(101̄0)-oriented Nb₂C surface (P3̄m1, no. 164), 5.4 Å film
functional: GGA-PBEsol
mean distance to the nearest neighbour: 2.115 Å
distance between the film's outermost nuclei: 3.980 Å
shortest distance between two atoms: 2.086 Å

CaCo4In6 (I-42m), (001) surface, 14.3 Å film
functional: r²SCAN
mean distance to the nearest neighbour: 2.593 Å
distance between the film's outermost nuclei: 13.96 Å
shortest distance between two atoms: 2.306 Å

PtPdTe4 (C2/m), (110) surface, 11.9 Å film
functional: r²SCAN
mean distance to the nearest neighbour: 2.624 Å
distance between the film's outermost nuclei: 11.50 Å
shortest distance between two atoms: 2.562 Å

La₂GdO₃, (10-10) film, about 9 Å thick (on the ordered crystal's own axes), with Lu for the outermost La
functional: GGA-PBEsol
mean distance to the nearest neighbour: 2.290 Å
height between the outermost atoms: 7.439 Å
distance from a replaced site to the nearest atom of the rest of the film: 2.224 Å